First-principles data

1. bare (111)-oriented palladium surface, surface Pd atom (bonded to 9 Pd, and to C of the adsorbate; 0.2 Å above the adsorbate-free surface's top heavy atom; one of 2 alike) beside reacted GaMe3 (split into CH3Ga (on Pd) and 2 × CH3 (on Pd)), coverage 0.95 per nm²: r2SCAN ΔSCF on r2SCAN+rVV10 geometries (remark: its lab check passed, but had no case like this; other products may be lower) core-level Pd 3d5/2 binding energy (from the Fermi level, calibrated to one measured line) 335.90 eV, core-level Pd 3d5/2 binding-energy shift (relative to the substrate's own line) 0.81 eV, initial-state part of the Pd 3d5/2 shift (relative to the substrate's own line) 0.31 eV, final-state (screening) part of the Pd 3d5/2 shift (relative to the substrate's own line) 0.50 eV